Calculated properties

Cu on Si's site in diamond cubic Si in Fd-3m (charge -2, spin 1/2, about Cs symmetry, nucleus: Si with 4 Si at 2.36 to 2.37 Å, 2.37 Å from the atom with the most spin, mean of 2 alike) was studied in HSE06 (remark: the isotropic part lacks core polarization), where its isotropic hyperfine constant a(²⁹Si) equals -12.5 MHz and its A_dip(²⁹Si) (A∥ = A_iso + 2A_dip) equals -2.52 MHz.